Computed values

InGaZnO4 in the amorphous phase, Zn atom (neighbours O at 1.97, 1.99, 2.02, 2.23 and 2.33 Å; nearest metal Zn at 2.78 Å; 3.89 Å from the defect) at interstitial H (charge +1; as a hydroxyl; nearest metals Ga at 2.3 Å, Ga at 2.4 Å, Zn at 2.6 Å, Zn at 2.6 Å and Ga at 2.9 Å) | r2SCAN ΔSCF (remark: not checked against measurements; a learned potential made the glass; without the cell's charged background, about 0.2 eV higher per unit of positive charge) | Zn 2p XPS binding energy shift vs. the mean over Zn atoms in the defect-free film: -0.01 eV